{"compound": "orthorhombic perovskite ScAlO3", "method": "HSE06", "computed largest gap near EF [eV]": 6.600, "computed energy gap between occupied and unoccupied states [eV]": 6.600}
{"compound": "rhombohedral MnB2TiO6", "space_group": "R-3", "system": "neutral H interstitial defect (H_{i}), 40-atom supercell", "method": "HSE06", "computed largest gap near EF [eV]": 1.356, "computed energy gap between occupied and unoccupied states [eV]": 1.149, "net spin magnetisation per cell [μB]": 21, "maximum local spin moment [μB]": 4.460}